First-principles data

Formula  Space group  System  Theory  Remark  Result
YAG (Y3Al5O12)  -  W atom occupying an Al lattice site, on the 16a site with 6 O neighbours at a mean 1.92 Å, in the growth that favours it most, with chemical potentials relative to the elements of 0 eV for W and -3.39 eV for Al  r²SCAN with HSE06 band edges  an unsure finite-size correction; not checked against measurements  defect formation energy of the +3 charge state for EF at the valence band edge -8.02 eV
magnesium-doped wurtzite BeO (41.7% of cation sites)  -  stress-free, one quasi-random Be28Mg20O48 cell, single domain  DFT-HSE06  not checked against measurements  thin-film piezoelectric coefficient d33,f along c, substrate-clamped 9.58 pm/V
freestanding (010)-oriented HfO2 thin film 8 cation layers thick, cut from the ferroelectric orthorhombic Pca2_1 phase  -  polar axis c, with 2 H2O taken up on each face per 26 Å² cell  LDA on r²SCAN+rVV10 geometries  the same calculation in r2SCAN+rVV10 missed its lab check  E_surf (mean of both faces, relative to the crystal and free H2O at 0 K) -0.5 J/m^2; energy of adsorption on the initially bare film, per H2O (negative when energetically favoured) -2.159 eV
gas-phase electron–NbF2Cl collision process yielding the NbF2⁺ fragment ion, a neutral Cl atom and 2 free electrons  -  -  CCSD(T)//ωB97X-D3(BJ)  not checked against measurements  0 K thermochemical threshold energy 12.50 eV
gas-phase dissociative ionization e⁻ + CuCp(C2H4) → CuCp + C2H4⁺ + 2 e⁻  -  -  PBE0-D3(BJ)//ωB97X-D3(BJ)  not checked against measurements  0 K thermochemical threshold energy 12.04 eV
the reaction Ti(N(CH3)2)* → Ti* + N(CH3)2* on Al-terminated γ-TiAl(110)  -  -  harmonic transition-state theory on r²SCAN+rVV10//rev-vdW-DF2  the same calculation in rev-vdW-DF2 missed its lab check on barriers; the energy of spin polarization is rev-vdW-DF2's; the slab's lower magnetic state isn't used  200 °C forward rate constant, log10(k/s⁻¹) 0.7; 300 °C forward rate constant, log10(k/s⁻¹) 2.8; 400 °C forward rate constant, log10(k/s⁻¹) 4.3; log₁₀(k_−1/s⁻¹), reverse step, per site with θ = 1 for each reacting adsorbate, T = 300 °C 9.5
model native oxide of W: a-WO3, 4.1 OH nm⁻²  -  reaction C3H9OSi* + H* → C3H10OSi at a full inhibitor layer of (dimethylamino)trimethylsilane (bound by SiMe3(NMe2) + H* → SiC3H9* + C2H7N; 2.7 per nm²), 1.46 nm² cell  r²SCAN+rVV10  this method missed its lab check on layers' densities and losses; one patch of a glass that a learned potential made  reaction energy to the separated products 2.82 eV
rutile TiO2  -  pair made of an Al atom occupying a Ti lattice site and a vacant O site, charge +2, spin 1/2, about C1 symmetry, nucleus: Ti with 6 O at 1.87 to 2.18 Å, 2.18 Å from the atom with the most spin  DD-PBE0 on HSE06 geometries  -  A_iso(⁴⁷Ti) 2.41 MHz; A_dip(⁴⁷Ti) (A∥ = A_iso + 2A_dip) -0.14 MHz; CQ(⁴⁷Ti) -23.7 MHz; site spin magnetisation (Voronoi-cell integration) -0.018 electrons
SiH2Cl2 on bare C54-phase TiSi2(001)  -  coverage 0.64 per nm², intact  r²SCAN+rVV10  not checked against measurements; the thin slab distorts; the surface is metastable, as it has a lower form; at best metastable, as a reacted form is lower in r2SCAN+rVV10  adsorption energy, defined as E(adsorbate/surface) − E(surface) − E(free adsorbate) -1.30 eV
a Ge dangling bond (backed by three Ge) with added F near the interface of HfO2 on Ge(001)  -  0.6 Å into the Ge from interface 2, the lower (001) face of Ge against HfO2  HISS  one site in one model; the site was built around H, so may be tight; a lower structure may be missing; the passivant also bonds to other atoms; not checked against measurements  passivation energy E_pass vs. molecular F2 (EF = Ev + Eg/2 of Ge, exothermic if negative) -4.09 eV; energy of passivation by HF with elimination of 1/2 H2 (EF midway between the Ge VBM and CBM, negative if exothermic) -1.05 eV
wurtzite AlN  P63mc  C on N's site next to Li on Al's site, in its lowest form at each charge  DFT-r2SCAN  the pair may not be bound; not checked against measurements  charge-state -3 relaxation volume, Fermi level pinned to the valence band edge 9.6 Å^3; relaxation volume at charge -3, Fermi level at the bottom of the conduction band -10.6 Å^3; change in formation energy per unit tensile biaxial strain in the (001) plane for charge state -3 with the Fermi level at the valence band maximum -606 meV/%; formation energy change per unit tensile strain under [100] uniaxial stress, q = -3, EF at the valence band maximum -216 meV/%
(0001) surface of β-Si3N4 covered by 6.0 NH2 and 6.0 NH per nm²  -  reaction N-H* + SiMe3Cl → N-SiMe2Cl* + CH4 (first ligand exchange), 1.50 nm² cell  ωB97M-V//r²SCAN+rVV10  not checked against measurements  E_ads of the unreacted molecule (negative = bound) -0.47 eV; reaction energy after desorption of the gaseous product, relative to the separated reactants -1.08 eV; reaction energy from separated reactants to adsorbed products, before desorption -1.25 eV; energy needed to release the adsorbed product into the gas phase 0.17 eV
amorphous In-Ga-Zn-O (In:Ga:Zn = 4:1:1)  -  O atom (bonded to 2 In and 1 Ga; 3.23 Å from the defect) at interstitial H (charge -1; as a hydroxyl; nearest metals In at 2.5 Å, Zn at 2.6 Å, In at 2.7 Å, In at 2.7 Å and In at 3.0 Å)  HSE06 on r²SCAN geometries  such values missed their lab check; a learned potential made the glass; it may ionize in a larger cell; metals trap two of the electrons, and in HSE06 such forms are almost never as stable as charge +1  C_Q(¹⁷O) 3.78 MHz
SiF2I2 adsorbed on Si-terminated NbSi2(10-12)  -  -  detailed balance with unit sticking on rev-vdW-DF2  this method missed its lab check on binding energies  log10 of the desorption rate constant in s⁻¹ at 200 °C 11.7; log10 of the desorption rate constant in s⁻¹ at 300 °C 12.6; log10 of the desorption rate constant in s⁻¹ at 400 °C 13.1
amorphous In-Ga-Zn-O (In:Ga:Zn = 1:3:2)  -  O atom (neighbours Ga at 1.83 Å (which has 4 O), Zn at 1.92 Å (4 O), Zn at 1.92 Å (4 O); 3.5 Å from the defect) at an O vacancy (charge 0; the missing O was bonded to 2 In and 1 Ga; nearest metals Ga at 1.6 Å, In at 1.7 Å, In at 2.2 Å, Zn at 2.7 Å and Ga at 2.7 Å), 1 eV broadening, energy scale calibrated to ZnO's measured peak  r²SCAN with a full core hole  such values missed their lab check; a learned potential made the glass  O K-edge absorption onset at a cross section of 0.25 Mb 532.34 eV; intensity-weighted mean energy of the O K-edge absorption (528–548 eV) 538.76 eV; 1st peak energy in O K-XANES (of 4 peaks) 534.9 eV; O K-edge photoabsorption peak location (no. 2 of 4) 536.5 eV; O K-edge XAS peak energy E_peak (3rd of 4) 542.0 eV; E_peak (O K-edge XAS, peak 4 of 4) 545.1 eV
second transition state in the aqueous oxidation of the Ge-H bond of GeF3-H by HO2⁻  -  3 further explicit waters, etchant at 1 mol/L, multistep oxidation; at this point: 4 H transfers  ωB97M-V/SMD//B3LYP-D4  -  WBI(Ge–H_leaving) 0.86; IAO atomic charge at the Ge centre 1.61 e; IAO partial charge of the leaving hydrogen atom -0.12 e